formula  symmetry  system  theory  remark  result
clean AlAs(110) surface  -  reaction PH2C(CH3)3(g) → PHC(CH3)3* + H* (dissociative adsorption; PHC(CH3)3 goes to the Al atom and H to the As atom) at two bonded surface atoms (bare Al and bare As), 1.36 nm² supercell  RPBE//r2SCAN+rVV10  r2SCAN+rVV10 missed its lab check on barriers  E_act (adsorbed reactants → TS) 1.41 eV; energy of the activated complex with the isolated reactants taken as zero 0.91 eV; ΔE‡_rev 0.61 eV
the reaction Al(CH3CH(CH2)CH3)3* + ZrCpCl3* → Al(CH3CH(CH2)CH3)3Cl* + ZrCpCl2* on Al-terminated D023-ZrAl3(110)  -  -  harmonic transition-state theory on RPBE//rev-vdW-DF2  only an estimate, as no saddle converged; a reactant or product has no intact minimum  base-10 logarithm of the per-site reverse rate constant in s⁻¹ at 300 °C and unit coverages 3.1
α-quartz SiO2(10-10) with 7.6 vicinal silanols per nm², after adsorbing 6.1 HCl per nm²  -  1.31 nm² surface cell  r2SCAN+rVV10  -  mean net atomic charge (Bader) before modification, surface Si that gains 1 added Cl neighbours 3.35 e; mean Bader charge of surface Si bonded to 1 added Cl, after modification 3.30 e; initial mean bond distance to back-bonded O neighbours, intact bonds, for surface Si that takes up 1 added Cl 1.620 angstrom; mean bond distance from surface Si carrying 1 added Cl to its back-bonded O neighbours, intact bonds, after modification 1.615 angstrom
RuSi  Pm-3m  free-standing 3.06 nm thick (100) film, 21 atomic layers, both faces Si-terminated  PBEsol on rescaled r2SCAN geometries  not checked against measurements  energy per atom relative to the bulk crystal at 0 K (excess atoms referenced to diamond-structure Si) 0.110 eV per atom; E_excess/A_nominal at 0 K (surplus atoms vs. diamond Si) 2.19 J/m^2
subsurface interstitial P under the Si-terminated hexagonal MoSi2(10-11) surface  -  1.4 P atoms/nm², most stable site 2.15 to 4.3 Å deep  rev-vdW-DF2  metastable, as a structure with a displaced host atom lies over 1 eV lower  largest shift in a host atom's position 0.65 angstrom; lattice distortion energy of the host 4.52 eV
indium phosphide  F-43m  ordered Bi-for-P substitution (1 per 8 P sites), cell formula In8P7Bi, SG F-43m, charge 0, tensile axis [111], other σij = 0  GGA-PBEsol  not checked against measurements; earlier instabilities weren't tested  tensile σ_ideal (first true-stress peak) 10.5 GPa; critical engineering strain εc at peak tensile stress 16 %; change in ideal tensile strength relative to the pure host -16.4 %
single Pt_Ni substitutional defect in the first atomic layer of ferromagnetic Ni(111)  -  -  rev-vdW-DF2  this method missed its lab check on pure metals  E_sub (Pt from Pt(s), Ni to FM Ni(s)) -0.51 eV; segregation energy relative to the equivalent site 4.0 Å below the surface (negative if this site is favored) -0.40 eV
grain boundary diffusion of Y along the Σ5 (210)[001] symmetric tilt grain boundary in fcc Rh  -  -  RPBE  the same calculation in r2SCAN missed its lab check  migration energy of the substitutional yttrium–rhodium vacancy complex along [001] 2.50 eV; barrier to yttrium migration by an interstitial or interstitialcy mechanism along [1-20] 2.36 eV
ordered Hf0.5Zr0.5O2  Pc  W_Hf–La_Zr complex, polar orthorhombic phase, Hf and Zr in alternate (001) planes, charge -2, spin 3/2, about C1 symmetry, nucleus: O with 2 Zr at 2.01 to 2.14 Å and 1 W at 2.06 Å, 2.06 Å from the atom with the most spin  PBEsol on HSE06 geometries  -  isotropic hyperfine interaction with the oxygen-17 nucleus -3.29 MHz; anisotropic part b of the ¹⁷O hyperfine interaction (A∥ = a_iso + 2b) 1.96 MHz; net unpaired spin inside the atomic Voronoi polyhedron 0.117 electrons
regular network La-O bond near the interface of a-HfO2 with an a-La2O3 overlayer  -  0.9 Å into the amorphous HfO2 from interface 1, total charge 0, reaction: La-O + H2 → La-H + H-O  HSE  one path at one site in one model; the H2 is bound to the site; not checked against measurements  energy barrier from the initial state to the transition state 0.45 eV; activation energy for the reverse reaction, Ea,r 0.36 eV; EFS − EIS 0.09 eV
cubic lanthanum oxide  -  point defect Ar_i  r²SCAN  -  Bader charge of the Ar atom in charge state 0 -0.04 e; Bader charge of the Ar atom in charge state -1 -0.05 e
P at a Σ = 13 (431)[-111] symmetric tilt GB in face-centred cubic Cu  -  energetically preferred interstitial position, 0.98 nm² of boundary area per solute atom  r²SCAN  this method missed its lab check  solute binding energy relative to a substitutional site in bulk Cu, negative if bound -0.64 eV
CH2 adsorbed on Mo(110) precovered with 2.3 (Cp) per nm²  -  1.75 nm² cell  optB88-vdW//rev-vdW-DF2  the same calculation in rev-vdW-DF2 missed its lab check on clean surfaces; the clean surface's cell may differ in width  change in E_ads with respect to the pristine surface (positive = less strongly bound) -0.05 eV
cubic diamond (carbon)  -  V_C–Be_C complex, charge -1, spin 1/2, about Cs symmetry, nucleus: C with 4 C at 1.54 to 1.55 Å, 2.45 Å from the atom with the most spin  HSE  -  smallest-magnitude principal value of the ¹³C hyperfine tensor 22.4 MHz; middle principal component of the carbon-13 HFC tensor (ordered by magnitude) 22.8 MHz; ¹³C hyperfine tensor eigenvalue with the largest absolute value 34.5 MHz; part of the ¹³C hyperfine constant a_iso due to core-electron spin polarization -3.76 MHz
gas-phase oxidative addition Cu(hfac) + H2O → CuH(hfac)(OH)  -  hfac: hexafluoroacetylacetonate  transition-state theory with Eckart tunneling on ωB97M-V//ωB97X-D3(BJ)  this method missed its lab check on rates; in ωB97M-V at 300 °C it's limited by the product's own Gibbs energy, so only an upper bound; a species has a lower, rearranged form; may be far slower at low pressure  log10(k∞/cm³ molecule⁻¹ s⁻¹) at 100 °C -31.4; log10(k∞/cm³ molecule⁻¹ s⁻¹) at 200 °C -27.6; log10(k∞/cm³ molecule⁻¹ s⁻¹) at 300 °C -25.1; log10(k∞/cm³ molecule⁻¹ s⁻¹) at 400 °C -23.3
interfacial Cr at coincident Mo(110)/3C-SiC(111) (Si-terminated)  -  1 solute per 0.84 nm², 6:5 surface unit cell match, twist angle 19.5°, SiC strain 2.3% and 0.2%  r²SCAN  this method missed its lab check; an idealized interface, with no sites tried inside the SiC  Rice-Wang change in work of separation per solute atom, solute on the Mo fracture surface (negative if embrittling) -0.17 eV; segregation-induced change in ideal work of fracture per unit area, solute ending up on the Mo fracture surface -0.03 J/m^2
InN(000-1):H  -  reaction GaH(g) + H* → GaH2* (insertion in a surface bond) at a surface N atom, θ_H = 0.75 ML, cell area 1.30 nm²  r2SCAN+rVV10  -  Ga-N bond length of the newly formed bond in the product 2.07 angstrom; Ga-H bond length of the newly formed bond in the product 1.57 angstrom
the aqueous cleavage of the Sn-O bond of Sn(OH)-OSnOH (a cluster model of SnO) by H3PO4  -  3 further explicit waters, etchant at 1 mol/L, a path on which the metal first binds the new group  r2SCAN-D4/SMD//B3LYP-D4  this method missed its lab check; rough, as its top isn't a saddle; the metal has fewer neighbors than in many solids, so may react far more easily than its film; the metal may hold too few waters; ωB97M-V's barriers on metals are below measured ones; forms with a further bridge, which can be much lower, were left out  ΔG‡ at 25 °C (maximum rise in G from the reactants or any prior minimum) 22.3 kJ/mol; log₁₀(k_TST/s⁻¹) per bond (25 °C, [etchant] = 1 M) 8.9
non-crystalline In–Ga–Zn oxide with [In]:[Ga]:[Zn] = 3:1:1  -  In atom (bonded to 6 O at 2.13 to 2.26 Å), defect-free, melt-quenched sample 6  r2SCAN with semicore states  such values missed their lab check, which had only other elements; a learned potential made the glass  ¹¹⁵In NQCC (C_Q) 140 MHz
the reaction SiH3Cl* → SiH2Cl* + H* on Si-terminated Mo3Si(110) precovered with 3.0 CO per nm²  -  1.35 nm² cell  harmonic transition-state theory on optB88-vdW//rev-vdW-DF2  the same calculation in rev-vdW-DF2 missed its lab check on clean surfaces' barriers  log10 of the forward rate constant in s⁻¹ at 200 °C 11.1; log10 of the forward rate constant in s⁻¹ at 300 °C 11.5; log10 of the forward rate constant in s⁻¹ at 400 °C 11.8; log10 of the reactive sticking coefficient at 300 °C, neglecting site blocking by the layer 0.0
amorphous In-Ga oxide (In:Ga = 3:1)  -  In atom (with a share of the trapped electrons; neighbours O at 2.11, 2.13, 2.16 and 2.40 Å; nearest metal In at 2.86 Å; 1.75 Å from the defect) at an O vacancy with one H 3.2 Å away (charge -1; as H on metal; the missing O was bonded to 4 In; the metals nearest to the vacant site are In at 1.8 Å, In at 1.8 Å, In at 2.4 Å, In at 3.8 Å and In at 3.8 Å)  r²SCAN  not checked against measurements; a learned potential made the glass; metals trap two of the electrons, and in HSE06 such forms are almost never as stable as charge +1; without the cell's charged background, about 0.2 eV higher per unit of positive charge; with the core hole its sign may differ  In 1s XPS binding energy shift (initial-state approximation) referenced to the mean of all In sites in the defect-free film -0.16 eV; initial-state In 1s core-level binding energy shift relative to the same atom in the defect-free structure 0.43 eV
underdense amorphous InGaZnO4 of density 5.53 g/cm³  -  O atom (bonded to 1 In, 1 Ga and 1 Zn; 2.83 Å from the defect) (the lower in coupling of 2 such) at an O vacancy holding two H (charge 0; as two H on metals; the missing O was bonded to 3 In and 1 Ga; nearest metals Ga at 1.9 Å, In at 2.3 Å, In at 2.4 Å, In at 2.8 Å and Zn at 3.3 Å)  LAK on r2SCAN geometries  such values missed their lab check; a learned potential made the glass; includes a lasting rearrangement of the glass; the sign means little, as η is near 1  ¹⁷O quadrupolar coupling constant C_Q -4.55 MHz
NH3 on the (0001) face of ruthenium precovered by N,N′-dimethylacetamidinate at 1.9 per nm²  -  1.59 nm² cell, Me-amd: N,N'-dimethylacetamidinate  r2SCAN+rVV10//rev-vdW-DF2  the same calculation in rev-vdW-DF2 missed its lab check on clean surfaces  surface binding energy of the adsorbate, Eb (negative if bound) -1.03 eV
the aqueous oxidation of the Si-H bond of SiF3-H by peracetic acid with HF  -  3 further explicit waters, etchant at 1 mol/L, its parts already together, an alternative to the lowest path found, multistep oxidation  LC-ωPBE-D3(BJ)/SMD//B3LYP-D4  this method missed its lab check  ΔG‡ at 25 °C (maximum rise in G from the reactants or any prior minimum) 93.9 kJ/mol
trinickel silicide  Pm-3m  Rh diffusion via vacancies, replacing nickel, with a nickel-site vacancy as its partner  RPBE on r2SCAN geometries  not checked against measurements  solute–vacancy binding energy (positive = attractive) 0.07 eV
solid Pd(C9H5F5NO)2 (C9H5F5NO has SMILES [O-]C(=Cc1ccccn1)C(F)(F)C(F)(F)F)  -  P21/c phase, molecular solid, 2 formula units in each primitive cell  r2SCAN-D4//rev-vdW-DF2  the same calculation in rev-vdW-DF2 missed its lab check on differences between like compounds  ΔH_subl at T = 298 K 150.2 kJ/mol
clean, dimerized Si0.5Ge0.5(100) with p(2x2) dimer buckling  -  surface Ge atom (bonded to 2 Si and Ge, and to Cl of the adsorbate; 0.5 Å below the adsorbate-free surface's top heavy atom) beside reacted ClF3 (split into Cl (on Ge) and 3 × F (on Si)), areal coverage of 0.82 per square nanometer  r2SCAN+rVV10  one random arrangement of the alloy; other products may be lower  d_min(Ge–Si) 2.41 angstrom; largest bond length d(Ge–Si) 2.45 angstrom; Ge–Ge bond length 2.44 angstrom; Ge–Cl(ads) bond length 2.17 angstrom
RuO(NH2)2F2···NH3 precursor complex on the gas-phase protolysis pathway to RuO(NH2)3F + HF  -  multiplicity = 1  ωB97X-D3(BJ)  -  H-F internuclear distance for the bond formed in going from reactants to products 2.21 angstrom; hydrogen-fluorine bond order from Mayer analysis for the bond that the reaction forms 0.02
O-vacancy defect near the HfO2(100) (orthorhombic)/Al2O3 (amorphous) interface  -  at a depth of 4.6 Å inside the orthorhombic HfO2, measured from interface 2, with 3 Hf nearest neighbours  HISS  one site in one model; shallow levels aren't counted  equilibrium defect charge state for EF at the orthorhombic HfO2 VBM 2 e; thermodynamically stable charge state at EF = E_CBM of orthorhombic HfO2 -2 e
reaction Ni(CH2CHCH2)2* → Ni(CH2CHCH2)* + CH2CHCH2* on Ni-terminated δ-Ni2Si(100) (axes b < a < c) precovered with 22.9 Ni per nm²  -  surface cell area 1.05 nm²  harmonic transition-state theory on optB88-vdW//rev-vdW-DF2  the same calculation in rev-vdW-DF2 missed its lab check on clean surfaces' barriers; no saddle, as the path falls straight to the products; may be too fast, as any rise to the separated fragments isn't counted  log10 of the fraction of gas-phase collisions with the surface that lead to reaction at 300 °C 0.0
elementary step SiHCl3* → SiCl3* + H* on the Pt-precovered (17.7 per nm²) Si-terminated PtSi(011) surface, axes b < a < c  -  surface cell area 1.58 nm²  harmonic transition-state theory on r2SCAN+rVV10//rev-vdW-DF2  the same calculation in rev-vdW-DF2 missed its lab check on clean surfaces' barriers; an adsorbed state may be short-lived; it may split as it lands; the saddle is mainly another motion than the bond's breaking; may be too fast, as any rise to the separated fragments isn't counted  log10 of the forward rate constant in s⁻¹ at 200 °C 12.0; log10 of the forward rate constant in s⁻¹ at 300 °C 12.1; log10 of the forward rate constant in s⁻¹ at 400 °C 12.1
diffusion of the pair of substitutional Al and a vacancy on Si sites along the (113) twin boundary in C54 TiSi2  -  with a the shortest axis and c the longest  GGA-PBEsol  not checked against measurements  ΔE_seg (reference: same defect in bulk TiSi2, negative = segregation favored) -2.61 eV